DFT results

crystal; space group; system; functional; theoretical bandgap [eV]
tetragonal Cs2NaNbOF5; I4mm; uniaxially strained by +1% along [110], zero transverse strain; TM; 0.00
TlSe-type InGaTe2; I4/mcm; +3% uniaxial strain parallel to [100]; hybrid DFT (HSE06); 0.28